Computed values

When a Ga atom (bonded to 4 O at 1.81 to 1.88 Å) in amorphous InGaZnO4 of low density (5.24 g/cm³) (defect-free, quenched sample 4) is calculated with r²SCAN (remark: such values missed their lab check; a learned potential made the glass), the quadrupole coupling C_Q of ⁷¹Ga is 14.6 MHz and the field-gradient asymmetry η is 0.65.